Computed values

SevenNet-0 (machine-learned potential) gives ZrCuSiAs-type LaZnAsO (space group P4/nmm) an E_f of -1.90 eV/atom.
SOGGA predicts that CdLa₂N₂ (space group I4/mmm, no. 139) has an E_f of -1.02 eV/atom.
DFT (r2SCAN) predicts that Ba₃In₂Zn (space group P4/mmm, no. 123) has an E_f of -0.39 eV/atom.
DFT (PBEsol) gives Au₃NbSeTe₃ (space group R3m, no. 160) an E_f of -0.25 eV/atom.
rMS-RPBEl gives BaZrAs₂O₈ (space group P-3, no. 147) an E_f of -2.08 eV/atom.
DFT (r2SCAN) predicts that InGa₇Sb₈ (space group F-43m, no. 216) has an E_f of -0.21 eV/atom.
PET-MAD-S 1.6 (machine-learned potential) gives TaVGe₂Si₂ (space group Amm2, no. 38) an E_f of -0.18 eV/atom.
r²SCAN+D3(BJ) gives GaAlS₂ (space group P-6m2, no. 187) an E_f of -0.95 eV/atom.
hybrid DFT (HSE06) predicts that TiZr2 (space group I4/mmm) (remark: doubtful: it includes the strain energy of another functional's geometry) has an E_f of 0.10 eV/atom.
DFT (r2SCAN) predicts that SrMg₂P₂O₈ (space group R-3, no. 148) has an E_f of -2.94 eV/atom.
hybrid DFT (HSE06) gives Hf2C (space group P-31m) an E_f of -0.62 eV/atom.
WC predicts that KNaHfF₆ (space group P312, no. 149) has an E_f of -3.42 eV/atom.
DFT (r2SCAN) predicts that HfCoNiSi₂ (space group I-4m2, no. 119) has an E_f of -0.73 eV/atom.
PET-OMAD-S (machine-learned potential) predicts that LiLaAg₂ (space group R-3m, no. 166) has an E_f of -0.15 eV/atom.
Experimentally, SnO2 (tetragonal, P42/mnm) has a formation enthalpy of -580.7 kJ/mol (298 K). SevenNet-l3i5 (machine-learned potential) predicts that tin dioxide (space group C2/m, no. 12) has an E_f of -1.59 eV/atom.
DFT (LDA) gives chalcopyrite magnesium silicon phosphide an E_f of -0.43 eV/atom.
DFT (r2SCAN) predicts that TaIrNi (space group P63/mmc) has an E_f of -0.51 eV/atom.
DFT (r2SCAN) predicts that Mn₂AlSi₂ (space group P-3m1, no. 164) (remark: not the ground state) has an E_f of -0.15 eV/atom.
r²SCAN+D3(BJ) gives Fr₂AgInCl₆ (space group Fm-3m, no. 225) an E_f of -1.71 eV/atom.
BEEF-vdW gives CaTi2O5 (space group Pmmn) an E_f of -3.20 eV/atom.
DFT (r2SCAN) predicts that Hf₂SnNbO₈ (space group Cmm2, no. 35) has an E_f of -2.99 eV/atom.
DFT (PBEsol) gives BaSe₂Te (space group Cc, no. 9) an E_f of -0.95 eV/atom.
OFR2 predicts that PdNiGe₂Si₂ (space group R-3m, no. 166) (remark: doubtful: it includes the strain energy of another functional's geometry) has an E_f of -0.17 eV/atom.
DFT (LDA) predicts that Ca₆PtAg (space group Amm2, no. 38) has an E_f of -0.41 eV/atom.